- Ca2Co (space group C2/m, monoclinic): r2SCAN+rVV10 ħω_p 2.04 eV, vF,rms 2.51 ×10⁵ m/s, ρ0λ product 32.5 ×10⁻¹⁶ Ω m², smallest principal plasma frequency 1.49 eV, maximum plasma frequency 2.41 eV, best-axis ρλ 23.3 ×10⁻¹⁶ Ω m²
- Ti4Ir3 (space group P-1): r²SCAN ħω_p 2.58 eV, vF,rms 2.65 ×10⁵ m/s, ρ0λ product 22.1 ×10⁻¹⁶ Ω m², smallest principal plasma frequency 2.40 eV, maximum plasma frequency 2.81 eV, best-axis ρλ 19.5 ×10⁻¹⁶ Ω m²